{"formula": "Ca2SrAs2", "sg": "P-3m1, #164", "case": "temperature: 300 K", "xc": "r2SCAN+rVV10", "frequency below which phonons contribute 50% of κ_L [cm-1]": 57, "frequency below which phonons contribute 90% of κ_L [cm-1]": 114}